HSE06 predicts that the (0001) surface of Mg3Pd4Al2 [P-3m1] (8.4 Å film) has a vacuum work function of 3.27 eV.

vdW-DF-cx predicts that a neutral Fr vacancy in FrNbOBr4 [C2] (35-atom cell, from the pure elements) (remark: doubtful: it includes the strain energy of another functional's geometry) has an energy of formation of 4.57 eV.